Computed values

Task: estimate the rev-vdW-DF2 result for N2SeS2O2 (space group C2/c).
Answer: hole mass (harmonic mean over directions) 1.200 m_e